Computed values

Compound & Space group & Functional & Formation energy [eV per atom] \\
\hline
SiSn & No. 216 & DFT-PBEsol & 0.1 \\